r2SCAN predicts that HfTl2Cl4I2 in C2/m, No. 12 has a Debye temperature from elastic constants of 99.41 K.

PBEsol gives the NiPd2Te4 (010) surface in C2/m, No. 12 (10.2 Å film) an electron work function of 4.7 eV.

r2SCAN predicts that Ni2Co3Cu3Al8 in Amm2 has a D_calc of 6.083 g/cm^3, a mean nearest-neighbour (NN) spacing of 2.450 angstrom, an a of 5.713 angstrom, a lattice constant b of 5.675 angstrom, a c-axis lattice parameter of 11.80 angstrom and an average distance from Cu to its 8 nearest neighbors of 2.505 angstrom.

LDA gives the (100) surface of CoPSe in Pca21 (11.0 Å film) a VBM depth below vacuum of 5.3 eV.

HSE06+D3(BJ) predicts that W3TaS7Se in Pm, No. 6 has a near-Fermi-level density of states (DOS, window half-width ≈ 0.4 eV) of 0.192 states/eV per atom.

r²SCAN+SOC predicts that Ga substituting for Ge (4-fold site) in Ca2Pd4SnGe3 in C222 (1 in 9) has a near-Fermi-level density of states (DOS, window half-width ≈ 0.4 eV) of 0.438 states/eV per atom.

rVV10 gives a 2D sheet of CrCu2S4 in I-42m, No. 121 (1 layer) an E_form of -0.4 eV/atom.

PBEsol predicts that Co substituting for Sn in rock-salt SnSe in Fm-3m (3.7% Co) has a maximum local spin moment of 2.014 μB.